First-principles data

When SrOBr (space group C2/m) (at 1.5 GPa) is calculated with DFT (LDA), the volume per atom is 19.8 Å^3/atom.